Calculated properties

With DFT (r2SCAN), we obtain for La1 Os4 Y1 (F-43m, #216) (1/1 superlattice) a theoretical bandgap of 0.0 eV.

With hybrid DFT (HSE06), we obtain for delafossite CuCoO2 (R-3m, #166) a theoretical bandgap of 2.4 eV.